Simulation summary

Compound; Space group; Case; Functional; Remark; Result
interstitial H near the Al2O3/Al0.25Ga0.75N(0001) interface; -; 5.0 Å into the amorphous Al2O3 from interface 1, the Ga face, (0001), of Al0.25Ga0.75N against Al2O3, bonded to 1 O at charge +1, bonded to 2 Al at charge -1, Fermi level at the VBM of Al0.25Ga0.75N, against H2 molecules; HISS; "one site in one model; the H stays a proton, with its electrons on the stack's own atoms; not checked against measurements"; formation energy (q = 0) 2.26 eV
F dopant at the O site of amorphous Ga-Zn-O with cation ratio Ga:Zn = 5:1; -; in place of an O atom that had three Ga neighbors at 1.85, 1.85 and 1.89 Å, Fermi level at the bottom of the conduction band, with 1/2 F2 and 1/2 O2 as references; hybrid DFT (HSE06); "a learned potential made the glass; not checked against measurements; one site in one model; a lower form of another sort isn't counted"; defect formation energy, q = +1 0.89 eV
SrTiO3 (perovskite, 8 f.u.) with Sr-for-Ti substitution (×1) and O vacancy (×1); -; stress-free P1 structure, lowest-energy arrangement identified; DFT (LDA); not checked against measurements; calculated band-gap energy 2.06 eV
methylated amorphous SiO2 (a model of SiOCH), with 2.8 Si-CH3 and 1.4 OH per nm², carrying the product of O-H* + Mo(NtBu)2(NMe2)2 → O-Mo(NtBu)2(NMe2)* + HNMe2; -; reaction Mo(NtBu)2(NMe2)* + H2 → MoH(NtBu)(NHtBu)(NMe2)*, supercell area 1.45 nm², p_gas = 10 Pa; transition-state theory on optB88-vdW//r²SCAN+rVV10; "not checked against measurements; one patch of a glass that a learned potential made; the reference surface relaxed to a lower form; the slab may have a lower form; with estimated vibrations"; log10 of the rate constant from the adsorbed state in s⁻¹ at 250 °C -4.3
one Cu atom on free-standing monolayer h-BN with an isolated B vacancy, rim-substituted by 3 O atoms; -; adsorbed state, 71-atom supercell of the sheet; HSE06+rVV10 on r²SCAN+rVV10 geometries; -; "highest occupied level relative to vacuum on the atom side -3.64 eV; lowest unoccupied eigenvalue aligned to the electrostatic vacuum potential on the atom's side -1.94 eV"
Mn diffusion along the coincidence interface of Cu(111) with β-Si3N4(0001); -; matched at 9:1 surface cells, rotated by 0°, Si3N4 strained by -0.3% and -0.3%; RPBE; "the same calculation in r2SCAN missed its lab check; an idealized interface"; "energy of substitutional Mn relative to the lowest-energy Mn configuration there 0.00 eV; relative stability of the Mn_Cu–V_Cu pair (energy above the most stable Mn state there) 0.47 eV; Mn interstitial(cy) energy relative to the Mn ground-state configuration there 0.22 eV"
amorphous gallium zinc oxide with an atomic Ga:Zn ratio of 2:1; -; "Zn atom (neighbours O at 1.93, 1.94 and 2.03 Å; nearest metal Ga at 2.64 Å; 3.05 Å from the defect) at an O vacancy holding one H (charge 0; as H on metal; the missing O was bonded to 2 Ga and 1 Zn; nearest metals Ga at 1.9 Å, Ga at 2.0 Å, Zn at 2.1 Å, Ga at 2.6 Å and Zn at 3.1 Å)"; HSE06 on r²SCAN geometries; "a learned potential made the glass; this form is never the stable one in HSE06"; "spin-up minus spin-down s-electron count in the atomic PAW sphere 0.043 electrons; p-orbital spin population in the atom's PAW sphere 0.049 electrons; nd↑ − nd↓ in the atom's PAW sphere 0.015 electrons"
ZnEt2 adsorbed on bare GaAs(110); -; undissociated, 0.74 molecules/nm²; r²SCAN+rVV10; at best metastable, as a reacted form is lower in r2SCAN+rVV10; "E_def,surf 0.13 eV; adsorbate deformation energy 0.23 eV; interaction energy of the strained adsorbate and surface in the distortion/interaction analysis -1.36 eV; adsorption energy contribution from nonlocal vdW correlation -0.41 eV"
wurtzite-type AlN containing Ge at 18.8% of cation sites and charge-balancing cation vacancies at 6.25% of cation sites; -; zero external stress, single Al36Ge9N48 SQS cell, concerted ferroelectric switching via layered hexagonal geometry; r²SCAN+rVV10; -; "transition-state cell volume normalised by the number of cation sites 19.68 Å³; (c/a)_TS 1.290; calculated band-gap energy (at the transition state) 2.74 eV"
LuNiGe; Pnma; r2SCAN structure, axes b < a < c; r²SCAN + Boltzmann transport with a constant mean free path; "this method missed its lab check; so anisotropic that a polycrystal's value can lie far from the mean"; "single-band carrier concentration at 295 K from the absolute value of the mean RH 2.40 ×10²² cm⁻³; ratio of Hall mobility to mean free path (in nm) at 295 K 1.62 cm²/Vs"
Si(001)-2×1 with adsorbed H on all spectator sites; -; band of the scissor of SiH2 bonded to Ge and Si (one mode per cell) at the reacting site after the step Si2H6(g) → Si2H5* + H* (at the two atoms of one dimer (bare Si and bare Ge)), 2.4 nm² per periodic cell; rev-vdW-DF2; the product may have lower forms; wave number (harmonic) 887 cm^-1
a free-standing (001) film of 7 cation layers cut from tetragonal (P42/nmc) ZrO2; -; indexed on a 3.6 × 3.6 × 5.2 Å cell, bare; r²SCAN+rVV10; not checked against measurements; "surface stress σs parallel to the 5.08 Å side of the cell (+ tensile, − compressive) 1.95 N/m; transverse surface stress (90° to the 5.08 Å cell axis, tensile > 0) 1.92 N/m; magnitude of the surface shear stress along the 5.08 Å cell edge 0.03 N/m"
ZrCp(NMe2)3 adsorbed on fluorinated α-Al2O3(0001), with 15.3 bridging F per nm²; -; coverage 0.73 per nm², intact; r²SCAN+rVV10; not checked against measurements; Ead (negative values indicate attraction to the surface) -0.60 eV
germanium dangling bond with two Si back-bonds and one Ge back-bond near the SiO2/Si0.25Ge0.75(001) interface, Si0.25Ge0.75 relaxed; -; 0.9 Å into the Si0.25Ge0.75 from interface 1, total charge 0, reaction: Ge• + H2 → Ge-H + H; LC-ωPBE; "one path at one site in one model; the released atom ends up bonded, not free; the same calculation in HSE06 missed its lab check"; "initial-state energy on the reaction path, measured from the bare neutral dangling bond and isolated H2 0.06 eV; ETS relative to neutral DB + H2(g) 1.14 eV; reaction energy from isolated reactants to isolated products 1.13 eV"
M-phase (P21/c) HfO2 (-111) film with 6 layers of metal ions and vacuum on both sides; -; bare, doped with 1 Ce for Hf per 44 Å² cell, dopants in the outermost cation layer; r²SCAN on r²SCAN+rVV10 geometries; not checked against measurements; "solution energy (taking up fluorite CeO2 and giving off monoclinic HfO2) -0.207 eV per Ce; ΔE_vac(doped) − ΔE_vac(undoped) with ΔE_vac taken as dopant-side face minus far face -0.50 eV"
bare Mo(110); -; "reaction [C4H9O3P]H* + Hf(NMe2)4 → [C4H9O3P]Hf(NMe2)3* + HNMe2 (Hf(NMe2)4 = tetrakis(dimethylamido)hafnium) at a full inhibitor layer of butylphosphonic acid (bound by BuPO3H2 → PC4H10O3* + ½ H2; 5.9 per nm²), 1.54 nm² cell, gas at 10 Pa"; transition-state theory on rev-vdW-DF2//r²SCAN+rVV10; "not checked against measurements; from a constrained structure, not a true saddle; the final products' energy is unknown; with estimated vibrations"; "log10 of the site-normalized net reaction rate in s⁻¹ at 150 °C, with competing channels neglected -68.2; log10 of the site-normalized net reaction rate in s⁻¹ at 250 °C, with competing channels neglected -56.4; log10 of the site-normalized net reaction rate in s⁻¹ at 350 °C, with competing channels neglected -48.3"